Computed values

melt-quenched TaN thin film on MnP-type NiSi(010), layer with 44 atoms nm⁻², mean of 2 structures, cell cross-section 114 Å² by r²SCAN (remark: a learned potential made the layer) => mean Ni-N nearest-neighbour distance for bonds between added atoms and the substrate 2.04 Å, mean Ni-Ta nearest-neighbour distance for bonds between added atoms and the substrate 2.82 Å, mean Si-N nearest-neighbour distance for bonds between added atoms and the substrate 1.79 Å, mean Si-Ta nearest-neighbour distance for bonds between added atoms and the substrate 2.75 Å